F-terminated amorphous Al$_2$O$_3$ (7.2 F nm⁻²), surface Al atom (bonded to F, H and 4 O; 1.8 Å below the adsorbate-free surface's top heavy atom) beside intact adsorbed SiHMe3, surface coverage 0.90 nm⁻² by PBEsol ΔSCF on r2SCAN+rVV10 geometries (remark: its lab check passed, but had no case like this; one small patch, and a learned potential made the glass; the surface is metastable, as it has a lower form; its calibration, in a metal, may not carry over) -> Al 2p3/2 BE (vs. E$_{vac}$ of the adsorbate-free surface, one-point calibration to experiment) 81.32 eV